Q: What does r²SCAN with half a core hole give for a hydroxyl's O at interstitial H (charge +1) in amorphous InGaZnO4 (remark: such values missed their lab check; a learned potential made the glass; some sites aren't minima in HSE06; some sites include a lasting rearrangement of the glass)?
A: The mean O K-edge XAS centroid shift for the 12 sites bonded to 1 In and 2 Zn, relative to the same atom in the defect-free structure is 1.38 eV.

Q: What does LAK with a full core hole on r²SCAN geometries give for the O atom (of those within 4 Å) whose 1s level changes most at an O vacancy (charge +2) in amorphous In-Ga-O with In:Ga = 1:5 (remark: such values missed their lab check; a learned potential made the glass; some sites aren't minima in HSE06; most sites include a lasting rearrangement of the glass)?
A: The shift in the centre of gravity of the O K-edge absorption with respect to the same atom in the absence of the defect, mean across 38 sites is -0.28 eV, the first-moment (centroid) shift ΔE of the O K-edge absorption versus the same atom in the defect-free host, lowest of 38 sites is -0.75 eV, the O K-edge absorption centroid shift relative to the same atom without the defect, maximum over 38 sites is 0.24 eV, the standard deviation (1σ) of the O K-edge absorption centroid shift over 38 sites is 0.24 eV, the per-atom defect-induced shift of the O K-edge centroid, averaged over the 4 O sites coordinated by 2 Ga is -0.51 eV and the per-atom defect-induced shift of the O K-edge centroid, averaged over the 20 O sites coordinated by 3 Ga is -0.25 eV.

Task: estimate the r²SCAN with a full core hole result for a hydroxyl's O at interstitial H (charge +1) in amorphous In-Zn-O with In:Zn = 1:3 (remark: such values missed their lab check; a learned potential made the glass; some sites include a lasting rearrangement of the glass).
Answer: mean O K-edge XAS centroid shift for the 8 sites bonded to 1 In and 2 Zn, relative to the same atom in the defect-free structure 0.87 eV and per-atom defect-induced shift of the O K-edge centroid, averaged over the 12 O sites coordinated by 3 Zn 0.91 eV